Computed values

crystal & symmetry & method & volume [Å³ per atom] \\
\hline
Li4Si2S5O & Cm & r2SCAN & 17.6 \\